compound; space group; system; method; result
MoZn7; Fm-3m; r2SCAN-relaxed structure; HSE06; "areal ballistic conductance for transport normal to the (001) plane 0.481 ×10¹⁵ S/m²; areal ballistic conductance for transport normal to the (110) plane 0.455 ×10¹⁵ S/m²; areal ballistic conductance for transport normal to the (111) plane 0.447 ×10¹⁵ S/m²"
ZrIr3B4; P63/m; r2SCAN-relaxed structure; HSE06; "areal ballistic conductance for transport normal to the (0001) plane 0.529 ×10¹⁵ S/m²; areal ballistic conductance for transport normal to the (10-10) plane 0.288 ×10¹⁵ S/m²; areal ballistic conductance for transport normal to the (11-20) plane 0.289 ×10¹⁵ S/m²; areal ballistic conductance for transport normal to the (10-11) plane 0.489 ×10¹⁵ S/m²"
Lu4Ni13C4; Cmmm; r2SCAN cell and atomic positions, with b > a > c; LAK; areal ballistic conductance for transport normal to the (111) plane 0.279 ×10¹⁵ S/m²
Pd5HgSe; P4/mmm; r2SCAN-relaxed structure; r2SCAN; "areal ballistic conductance for transport normal to the (001) plane 0.267 ×10¹⁵ S/m²; areal ballistic conductance for transport normal to the (100) plane 0.275 ×10¹⁵ S/m²; areal ballistic conductance for transport normal to the (110) plane 0.285 ×10¹⁵ S/m²; areal ballistic conductance for transport normal to the (101) plane 0.287 ×10¹⁵ S/m²; areal ballistic conductance for transport normal to the (111) plane 0.285 ×10¹⁵ S/m²"